{"formula": "titanium diboride", "sg": "P6/mmm", "case": "tungsten interstitial", "xc": "r²SCAN", "remark": "not checked against measurements; may not be converged with the cell's size; it pushes an atom of Ti off its site", "solution energy (against bulk W) [eV]": 13.26}
{"formula": "gaseous Si(vinyl)Cl3⁻", "case": "doublet, anion of: trichloro(vinyl)silane", "xc": "ωB97X-D3(BJ)", "Si-C distance (center to ligand) [Å]": 1.884, "shortest Si-Cl distance (center to ligand) [Å]": 2.121, "longest Si-Cl distance (center to ligand) [Å]": 2.282, "smallest C-Si-Cl angle [degrees]": 94, "largest C-Si-Cl angle [degrees]": 104, "smallest Cl-Si-Cl angle [degrees]": 97}
{"formula": "gallium-doped wurtzite Al0.67Sc0.33N (16.7% of cation sites)", "case": "(0001)-oriented film at -1% epitaxial strain, biaxial, one Al24Sc16Ga8N48 special quasirandom structure, uniform switching through the hexagonal layered (h-BN-type) phase", "xc": "r²SCAN+rVV10", "volume per cation site (at the transition state) [Å³]": 21.01, "c/a ratio (at the transition state)": 1.431, "calculated band gap (at the transition state) [eV]": 1.99}
{"formula": "interstitial O in amorphous InGaZnO4 of low density (5.24 g/cm³)", "case": "at a site where it rests at charge 0 as a peroxide ion, with O bonded to Ga at 1.91 Å, Ga at 1.95 Å, and O bonded to In at 2.17 Å, Fermi level at the conduction band minimum, against ½O2", "xc": "HSE06", "remark": "a learned potential made the glass; not checked against measurements, and a related check on crystals missed; one site in one model", "formation energy (charge 0) [eV]": 1.18, "formation energy (charge -2) [eV]": -0.77}